Crystal; System; Theory; Remark; Result
clean (111) surface of copper; "Br atom (bonded to Hf, and to 2 Cu of the surface; one of 2 alike) of intact adsorbed HfBr4, surface concentration Γ = 1.14 nm⁻²"; r2SCAN ΔSCF on r2SCAN+rVV10 geometries; its lab check passed, but had no case like this; Br 3d5/2 core-level binding energy relative to E_F (calibrated against one experimental peak) 69.03 eV
hydroxylated α-Al2O3(0001) termination with 15.3 μ-OH/nm²; "Br atom (bonded to Hf; accepting 2 H bonds from O; one of 4 alike) of intact adsorbed HfBr4, surface concentration Γ = 0.73 nm⁻²"; r2SCAN ΔSCF on r2SCAN+rVV10 geometries; its lab check passed, but had no case like this; Br 3d5/2 binding energy (referenced to the vacuum level of the adsorbate-free surface, calibrated to one measured line) 72.39 eV
clean (110) surface of tungsten; "Br atom (in Br4Hf; bonded to Hf, and to 3 W of the surface; one of 2 alike) of reacted HfBr4 (split into Br2Hf (on W) and 2 × Br (on W)), surface concentration Γ = 0.88 nm⁻²"; PBEsol ΔSCF on r2SCAN+rVV10 geometries; "its lab check passed, but had no case like this; other products may be lower"; Br 3d5/2 core-level binding energy relative to E_F (calibrated against one experimental peak) 70.00 eV
clean NiSi(010) (Pnma setting, b the shortest axis); "Br atom (in Br3Si; bonded to Si; one of 2 alike) of reacted SiBr4 (split into Br3Si (on Ni and Si) and Br (on Si)), surface concentration Γ = 0.89 nm⁻²"; RPBE ΔSCF on r2SCAN+rVV10 geometries; "its lab check passed, but had no case like this; the thin slab distorts; the surface is metastable, as it has a lower form; other products may be lower"; Br 3d5/2 core-level binding energy relative to E_F (calibrated against one experimental peak) 69.70 eV
am-SiO2 with a surface OH concentration of 4.1 per nm²; "Br atom (bonded to Hf; accepting an H bond from O; one of 4 alike) of intact adsorbed HfBr4, surface concentration Γ = 0.69 nm⁻²"; HSE06 ΔSCF on r2SCAN+rVV10 geometries; "its lab check passed, but had no case like this; one small patch, and a learned potential made the glass; the surface is metastable, as it has a lower form"; Br 3d5/2 binding energy (referenced to the vacuum level of the adsorbate-free surface, calibrated to one measured line) 74.46 eV
β-Si3N4(0001) with 6.0 NH2 and 6.0 NH per nm²; "Br atom (no bond to the surface; accepting 4 H bonds from N) of reacted HBr (split into Br (with no bond to the surface) and H (on N)), coverage 0.67 per nm²"; HSE06 ΔSCF on r2SCAN+rVV10 geometries; "its lab check passed, but had no case like this; other products may be lower"; Br 3d5/2 binding energy (referenced to the vacuum level of the adsorbate-free surface, calibrated to one measured line) 71.14 eV
H_fcc/Ru(0001) at θ_H = 1; Br atom (bonded to 3 Ru of the surface) of reacted Br2 (split into 2 × Br (on Ru)), surface concentration Γ = 0.99 nm⁻²; PBEsol ΔSCF on r2SCAN+rVV10 geometries; other products may be lower; Br 3d5/2 core-level binding energy relative to E_F (calibrated against one experimental peak) 69.15 eV
bare C54-TiSi2(001); Br atom (bonded to Ti of the surface) of reacted HBr (split into Br (on Ti) and H (on Si and Ti)), coverage 0.64 per nm²; r2SCAN ΔSCF on r2SCAN+rVV10 geometries; "its lab check passed, but had no case like this; the thin slab distorts; the surface is metastable, as it has a lower form; other products may be lower"; Br 3d5/2 core-level binding energy relative to E_F (calibrated against one experimental peak) 68.50 eV
hydroxylated monoclinic HfO2(-111), with 2.3 terminal OH and 2.3 bridging OH per nm²; Br atom (bonded to Hf) of intact adsorbed HfBr4, coverage 0.76 per nm²; PBEsol ΔSCF on r2SCAN+rVV10 geometries; "its lab check passed, but had no case like this; at best metastable, as a reacted form is lower; a bond of the surface opens"; Br 3d5/2 binding energy (referenced to the vacuum level of the adsorbate-free surface, calibrated to one measured line) 73.61 eV
(111)-oriented CoSi2 with a bare surface ending in the atomic planes Si, Co, Si; Br atom (bonded to Si and Co of the surface) of adsorbed atomic Br, surface concentration Γ = 0.91 nm⁻²; r2SCAN ΔSCF on r2SCAN+rVV10 geometries; its lab check passed, but had no case like this; Br 3d5/2 core-level binding energy relative to E_F (calibrated against one experimental peak) 68.97 eV
TiN(111) slab capped by a complete O plane in place of the next N plane, with one O–H bond per three capping O atoms; "Br atom (bonded to Hf; accepting an H bond from O; one of 4 alike) of intact adsorbed HfBr4, surface concentration Γ = 1.08 nm⁻²"; PBEsol ΔSCF on r2SCAN+rVV10 geometries; "its lab check passed, but had no case like this; an idealized termination"; Br 3d5/2 core-level binding energy relative to E_F (calibrated against one experimental peak) 68.99 eV
gaseous bromine (Br2); "Br atom (bonded to Br; one of 2 alike), single molecule in vacuum"; HSE06 ΔSCF on r2SCAN+rVV10 geometries; -; "Br 3d5/2 BE (vs. E_vac, one-point calibration to experiment) 77.44 eV; E_B(Br 3d5/2) − E_B(Br 3d5/2, Br bonded to H in HBr gas) 0.08 eV"
bare Si(100) in the p(2×2) buckled-dimer reconstruction; "Br atom (in Br3Ti; bonded to Ti, and to Si of the surface; one of 2 alike) of reacted TiBr4 (split into Br3Ti (on Si) and Br (on Si)), surface concentration Γ = 0.85 nm⁻²"; HSE06 ΔSCF on r2SCAN+rVV10 geometries; "its lab check passed, but had no case like this; other products may be lower"; Br 3d5/2 binding energy (referenced to the vacuum level of the adsorbate-free surface, calibrated to one measured line) 74.95 eV